Formula & Symmetry & System & Functional & Remark & Formation energy with Fermi level in mid gap [eV] & Most stable charge with Fermi level in mid gap [e] \\
\hline
rutile MgF2 & P42/mnm & Ga on Mg's site, with the pure elements as reservoirs & r²SCAN with HSE06 band edges & not checked against measurements & 3.34 & 1 \\